Q: What does harmonic transition-state theory on RPBE//rev-vdW-DF2 give for Al(CH₃)I₂* dissociation into AlI₂* and CH₃* on Mo(321) (remark: a bond is so stretched that an adsorbate may be little more than its pieces; only an estimate, as no saddle converged; a reactant or product has no intact minimum)?
A: The log10 of the reverse rate coefficient in s⁻¹ per surface site at 300 °C, for unit coverages of the reacting species is 4.4.

Task: estimate the harmonic transition-state theory on optB88-vdW//rev-vdW-DF2 result for the reaction O2* → 2 O* on Ru(0001) precovered with 1.3 dmbd per nm² (1.59 nm² cell, dmbd: 2,3-dimethylbutadiene) (remark: the same calculation in rev-vdW-DF2 missed its lab check on clean surfaces' barriers).
Answer: log10 of the reverse rate coefficient in s⁻¹ per surface site at 300 °C, for unit coverages of the reacting species -20.2